First-principles data

Formula  Space group  Functional  Result
C34H18O20Sr5  P-1, triclinic  r2SCAN+rVV10  hull distance 165 meV/atom; cohesive energy Ec 5.71 eV atom⁻¹; density 2.33 g/cc
UH8C14O6  C2/m, monoclinic  r2SCAN+rVV10  me*[010] 16 m_e; electron mass parallel to the c-axis 21 m_e
Cs3WCl7  P4/mbm, tetragonal  r2SCAN+U+rVV10  conduction-band density-of-states effective mass 5.4 m_e; effective density of states for electrons at T = 300 K 3.2e+20 cm⁻³; CB1–CB2 separation within the CBM spin channel 0.95 eV; hole mass 8.8 m_e; hole DOS mass mdh 6.4 m_e; effective density of states in the valence band at 300 K 4.1e+20 cm⁻³
Ba2In4Ga3Ge  P-4m2, tetragonal  r2SCAN meta-GGA  absorption cross section per particle volume (C_abs/V) for a small sphere immersed in water, 400 to 700 nm 13 μm²/μm³; absorption cross section per particle volume (C_abs/V) for a small sphere immersed in water, 700 to 1350 nm 4.4 μm²/μm³
CuMg2Nb2O8  C2/c  r2SCAN meta-GGA  average volume per atom 11.1 Å³ per atom
MnZrSnO6  P4_2nm, tetragonal  r2SCAN+U shifted to the HSE06 gap  long-wavelength refractive index 2.24; high-frequency dielectric constant 5.02; refractive index at 589 nm 2.34; optical birefringence (λ → ∞) 0.117; Δn at 589 nm 0.118; direct absorption onset at α = 1 μm⁻¹ 3.45 eV
Zn2MnCl6  C2/c, monoclinic  r2SCAN+U+rVV10  E_f -1.43 eV atom⁻¹
Au3GeP7  P2_1/m, monoclinic  r2SCAN meta-GGA  gold 5d density of states at the Fermi energy per eV per gold atom 0.045; germanium 4s density of states at the Fermi energy per eV per germanium atom 0.043; germanium 4p density of states at the Fermi energy per eV per germanium atom 0.021; phosphorus 3p density of states at the Fermi energy per eV per phosphorus atom 0.059